Simulation summary

Formula, Space group, System, Theory, Calculated energy band gap [eV]
(1 0 0) Fr2PoCl4Br2 surface, "I4/mmm, no. 139", 7.7 Å thick film, HSE12, 4.41
Hf2ZrCo, "Cmc2_1, no. 36", -, HSE06, 0.00
(0001) Ni6ZnGa8 surface, "R-3, no. 148", 9.7 Å thick film, HSE06, 0.00
RbAgInCl6, C2, -, HSE06, 0.00